Computed values

formula	symmetry	case	functional	remark	result
Ge₃Si₄C₃	R3m	-	revTPSS	doubtful	mean density of states in a window of roughly ±0.2 eV centred on E_F 0.146 states/eV per atom
tetragonal SiS2	I-42d	-	DD-r2SCANH	-	calculated smallest valence-to-conduction band gap at the same k-point 5.080 eV
W₄Ir₂PtAg	Pmm2	+1% isotropic strain within the (001) plane	r²SCAN	-	mean density of states in a window of roughly ±0.2 eV centred on E_F 0.500 states/eV per atom; E_strained − E_unstrained 5.772 meV per atom; average in-plane stress (tensile positive) 6.054 GPa
ordered Mg₀.₅Zn₀.₅GaAlO₄	Imm2	-0.5% isotropic strain within the (001) plane	evGW0@r2SCAN	-	calculated smallest valence-to-conduction band gap at the same k-point 6.461 eV; median of the energy distribution of optical transitions 14.50 eV
LaSeCl	Pnma	-	GGA-PBEsol	-	heat of formation -2.25 eV/atom
ordered Sc₀.₂₅Ga₀.₅Al₀.₂₅N	Pm	at 2 GPa	r²SCAN	-	calculated energy band gap 3.28 eV
YScCTe	P6₃mc	-	PET-OMAD-S (machine-learned potential)	-	G_Hill 58.86 GPa; Young's modulus (Voigt–Reuss–Hill average) 146.4 GPa; elastic constant C11 159.3 GPa; elastic constant C12 52.86 GPa; elastic constant C13 66.38 GPa; elastic constant C33 169.7 GPa
Co₂Pt₅Ni₃	C2/m	+1.6% isotropic strain within the (001) plane	GGA-PBEsol	-	average volume per atom 13.1 A^3/atom
Rh5CuAl6	Cmmm	-	HSE12	-	mean density of states in a window of roughly ±0.4 eV centred on E_F 0.229 states/eV per atom
HfFeNiSi2	I-4m2	-	GGA-PBEsol	-	mean density of states in a window of roughly ±0.2 eV centred on E_F 0.583 states/eV per atom; G_Hill 104.1 GPa; Young's modulus (Voigt–Reuss–Hill average) 266.1 GPa; elastic constant C11 303.0 GPa; elastic constant C12 143.0 GPa; elastic constant C13 143.5 GPa
Cu₇Al	Fm-3m	-	PET-OMAD-S (machine-learned potential)	-	average volume per atom 11.7 A^3/atom
Ti₄InSiC₂	P-6m2	-	r²SCAN	-	incompressibility 153 GPa